compound; symmetry; system; theory; computed energy band gap [eV]
ordered Sn0.25Ge0.75Se; -; freestanding sheet, strained +1.6% along both in-plane axes; HSE06@PBE; 1.68
tin platinum sulfide SnPtS4; C2/m, No. 12; +3% biaxial strain parallel to (001); HSE06@PBE; 1.31